Calculated properties

crystal & symmetry & system & theory & remark & result \\
\hline
(110) tetragonal Co2Pt2NiAl surface & P4mm & film thickness 3.8 Å & hybrid DFT (HSE06) & - & electronic density of states near the Fermi level (within about 0.2 eV) 0.244 states/eV per atom; highest spin moment of any atom 2.594 μ_B \\
tetragonal InBi & P4/nmm & Au_In center, site fraction 1/16 & hybrid DFT (HSE06) & - & electronic density of states near the Fermi level (within about 0.4 eV) 0.317 states/eV per atom \\
(100) monoclinic MgAg3ZnGa surface & P2_1/m & film thickness 14.8 Å & hybrid DFT (HSE06) & doubtful: it includes the strain energy of another functional's geometry & E_surf 0.94 J/m² \\
monoclinic In2Ga4Te5Se & Cm & - & rVV10 & - & volume 32.3 Å^3/atom \\
Ga4AlP3Sb2 & Cm & (010) surface, 8.1 Å film & DFT (r2SCAN) & - & EA 4.01 eV \\
(100) tetragonal LaPdNiGe2 surface & P4/nmm & film thickness 8.4 Å & DFT (PBEsol) & - & electronic density of states near the Fermi level (within about 0.2 eV) 0.491 states/eV per atom \\
tetragonal MoCr4 & I4/m & - & MACE-MPA-0 (machine-learned potential) & - & frequency of the lowest Γ-point optical mode (negative values denote imaginary frequencies) 169.7 cm-1 \\
(010) orthorhombic Ir5Pt surface & Cmmm & film thickness 11.6 Å & HSEsol & - & electron work function 5.86 eV \\